Simulation summary

Within DFT-r2SCAN, a single H atom trapped in an O vacancy in amorphous InGaZnO₄, cooled at 270 K/ps (Ga–H configuration (1.54 Å), 2.70 Å between H and the closest O, charge state q = -1) (remark: a learned potential made the glass; this method's wavenumbers just missed their lab check) is found to have a maximum harmonic vibrational wavenumber of H of 2012 cm-1 and a Bader charge on H of -0.37 e.